DFT results

formula  symmetry  system  method  remark  result
Ta2NbP3  R32  (10-10) surface, 8.2 Å film  r2SCAN meta-GGA  doubtful: the average over energy may be far from the value at the Fermi level itself, and can even change the other way  average DOS within approximately ±0.2 eV of the Fermi level 0.410 states/eV per atom
potassium niobate  Amm2  Cs substitutional on K (Cs_K), 16.7% Cs  DSH  -  theoretical width of the largest electronic gap close to E_F 4.867 eV; theoretical electronic gap between occupied and empty levels 4.867 eV
Nb2PdS4  P-1  -  GFN1-xTB (tight binding)  -  theoretical energy gap 0.0 eV
delafossite copper aluminum oxide  R-3m  Ta substitutional on Cu (Ta_Cu), 25% Ta  r2SCAN meta-GGA  -  a 2.838 Å; lattice parameter c 17.75 Å; average distance from the impurity site to the 2 nearest atoms 1.960 Å; lattice volume change on a per-atom basis 4.207 %
TaNb6Mo2  C2/m  -  PET-OMat-S (machine-learned potential)  -  compression modulus 189 GPa
MgGaAlSe2TeS  P1  -  DFT (PBEsol)  -  compression modulus 35 GPa
ZrTi3Te8  -  neutral Ti vacancy in a sheet, 36-atom cell  r2SCAN meta-GGA  doubtful  E_vac − E_F 5.4 eV
(11-20)-oriented MgLa2HfO6 surface  R-3  8.6 Å film  HSE06 hybrid DFT  -  theoretical direct band gap 5.045 eV
Cs2KInBr4  P2/m  neutral K interstitial, 32-atom cell  MS-PBEl  -  net spin magnetic moment per cell 1 Bohr magnetons; max. atomic spin moment m_s 0.224 Bohr magnetons
PtNi2Ga  I-4m2  neutral Ni monovacancy (V_Ni) (site 1 of 2), 32-atom cell  r2SCAN meta-GGA  -  average DOS within approximately ±0.4 eV of the Fermi level 1.117 states/eV per atom
CrGaAl2  I4/mmm  neutral Al-on-Ga antisite (Al_Ga), 32-atom cell, from the pure elements  optB88-vdW  doubtful: it includes the strain energy of another functional's geometry  formation enthalpy -0.2 eV
BaZnIn3  I4mm  -  MS0  -  average DOS within approximately ±0.4 eV of the Fermi level 0.350 states/eV per atom
Ga3AlP2Sb2  C2  neutral Sb monovacancy (V_Sb), 32-atom cell, from the pure elements  r2SCAN meta-GGA  -  formation enthalpy 3.3 eV
potassium octahydrotriborate  Cmcm  neutral K monovacancy (V_K), 72-atom cell, from the pure elements  LAK  doubtful: it includes the strain energy of another functional's geometry  formation enthalpy 5.7 eV
Ta2WAl  P4/mmm  -  PET-MAD-S 1.6 (machine-learned potential)  -  formation enthalpy -0.1 eV per atom
PrRu2P2  I4/mmm  -  DFT (PBEsol)  -  magnetic moment 0.4 μB per atom